Simulation summary

HSE12s predicts that the (110) face of S2SeZn3 (Cmc2_1) (11.3 Å slab) has a VBM depth below vacuum of 6.79 eV.